First-principles data

r2SCAN meta-GGA run on CaZnOTe in P63mc finished: mh* (harmonic average over directions) = 0.331 m_e
GGA-PBEsol run on PtFe2 in Fm-3m finished: mean atomic volume = 15.9 Å³ per atom
r2SCAN meta-GGA run on CaIrRh in Imma finished: formation energy from the elements = -0.49 eV per atom
DSH run on ordered Sc0.75In0.25N in Cmmm, under biaxial strain of +4.5% in the (001) plane, other dimensions fixed finished: calculated energy band gap = 1.91 eV
HISS run on TiAg2Sb in P4/mmm, at the lattice parameters of TiCu2Sb finished: calculated energy band gap = 0.00 eV
HSE06 hybrid DFT run on FeSi in Pm-3m, +3% biaxial strain in the (001) plane, other dimensions held finished: lowest optical phonon frequency at Γ (imaginary shown as negative) = 272.6 cm⁻¹
HSE06 hybrid DFT run on Na3Ca3AsSb2 in P-62m finished: calculated energy band gap = 1.75 eV
PET-MAD-S 1.6 (machine-learned potential) run on K3HF2 in P-3m1 finished: lowest optical phonon frequency at Γ (imaginary shown as negative) = 88.13 cm⁻¹
GGA-PBEsol run on AgGeP in R3m (remark: doubtful) finished: εs = 14.0
vdW-DF3-opt2 run on MgSc2Ti in P4/mmm finished: density of states within about 0.2 eV of the Fermi energy = 1.091 states/eV per atom, average vF = 1.877 10⁵ m/s
TASK run on BaSrMnTeO6 in F-43m (remark: not the ground state) finished: highest spin magnetic moment among all atomic sites = 4.520 Bohr magnetons
r2SCAN+D3(BJ) run on ordered Na0.5Li1.5S in P-4m2 finished: mean atomic volume = 17.1 Å³ per atom